DFT results

At the r2SCAN+rVV10 level, non-crystalline SiAlCaON (34.8 at.% Si, 2.8 at.% Al, 2 at.% Ca, 29.6 at.% O and 30.8 at.% N) (remark: a learned potential made the glass) shows a mass density of 2.822 g/cm^3, a Young's modulus of 160.623 GPa, a mean coordination of the cations of 4.105, a mean bond length of 1.766 Å and an energy of formation from the elements of -1.951 eV atom⁻¹.